formula	symmetry	theory	formation energy per atom [eV atom⁻¹]
UPd5Al2 intermetallic	I4/mmm, No. 139	LDA	-0.7